Simulation summary

Formula & System & Functional & Remark & Specific resistance added to the clean boundary's [fΩ m²] & Specific resistance [fΩ m²] & Mean electron reflection probability [%] & Landauer conductance per area [×10¹⁵ S/m²] \\
\hline
Cl-decorated Σ9 (114)[1-10] symmetric tilt grain boundary in bcc W & interstitial, 1.17 solute atoms per nm² & PBEsol + SOC + Landauer transport & the same calculation in r2SCAN missed its lab check on pure metals' clean boundaries; may not be converged & 0.14 & 1.74 & 58.4 & 0.3360 \\
Ag on the Cu site at the (112)[1-10] symmetric tilt grain boundary of θ-CuAl2 & 1.21 solute atoms per nm² & r²SCAN + Landauer transport & this method missed its lab check on pure metals' clean boundaries; may include another fault beside the boundary; a lower structure may exist; may not be converged & 0.008 & 0.596 & 37.2 & 0.6242 \\